Calculated properties

Within a mean-field microkinetic model on r2SCAN+rVV10//rev-vdW-DF2 (worse than guessing on published processes), thermal ALD of NiSi on Ni/Si-terminated NiSi(010) (axes b < a < c) from Ni(CH2CHCH2)2, then Si3H8 (doses: 10 Pa for 2 s then 100 Pa for 10 s, with 5 s purges) (remark: this model missed its lab check; growth from the precursor alone may be false; the precursor already loosens a ligand as it lands; the model has no sink for the precursor's carbon, so any that stays limits growth; saturation is unsure, as dense layers rebuild the surface; self-limited growth, with solid SiC favoured) is found to have a net Ni growth per cycle (100 °C) of 2.2 atoms/nm² and a net Si growth per cycle (100 °C) of 2.4 atoms/nm².

thermal ALD of Ni on Ni(111) from Ni(Me-amd)2, then (CH3)2NNH2 (doses: 10 Pa for 2 s then 100 Pa for 10 s, with 5 s purges, Me-amd: N,N'-dimethylacetamidinate) was studied in a mean-field microkinetic model on RPBE//rev-vdW-DF2 (worse than guessing on published processes) (remark: this model missed its lab check; the model has no sink for the precursor's carbon, so any that stays limits growth; no growth of Ni; that may be false, as this functional puts deposition too far uphill), where its net Ni growth per cycle (100 °C) equals 0.00 atoms/nm², its net Ni growth per cycle (200 °C) equals 0.00 atoms/nm², its net Ni growth per cycle (300 °C) equals 0.00 atoms/nm² and its net Ni growth per cycle (400 °C) equals 0.00 atoms/nm².